4H-SiC, F substituting for C paired with the C vacancy, C(k) and C(k) sites, total magnetization 0 μ_B (q = +3) and 1 μ_B (q = +2), metastable structure at q = +3 / DD-r2SCAN (remark: from an extrapolated curve; such barriers missed their lab check, and real ones can be far lower) / classical electron-capture energy barrier from the crossing of the configuration-coordinate curves, initial charge +3 1.57 eV
monoclinic HfO2 in P21/c, Sn on Hf's site next to interstitial Li, net spin 0 μB at charge +1 and 1 μB at charge 0 / r2SCAN (remark: one charge is never the lowest (negative U); from an extrapolated curve; such barriers missed their lab check, and real ones can be far lower) / classical electron-capture energy barrier from the crossing of the configuration-coordinate curves, initial charge +1 0.01 eV / Marcus barrier for electron capture in charge state +1 0.02 eV